First-principles data

Cl<sub>2</sub>SeTl<sub>4</sub> (I-42d, #122); r²SCAN+rVV10; formation energy -0.85 eV atom⁻¹
AgLi<sub>2</sub>Sn (Fm-3m, #225); r2SCAN meta-GGA; formation energy -0.28 eV atom⁻¹